Simulation summary

PET-OMAD-S (machine-learned potential) run on tetragonal HgMgGe2As4 [I-4, #82], under uniaxial strain of -2.4% in the [001] direction finished: lowest optical phonon frequency at Γ (imaginary shown as negative) = 29.36 cm^-1
DFT (LDA) run on rhombohedral Ti2CSb [R-3m, #166] finished: density of states N(E) averaged over approximately EF ± 0.2 eV = 0.831 states/eV per atom, average vF = 3.842 10⁵ m/s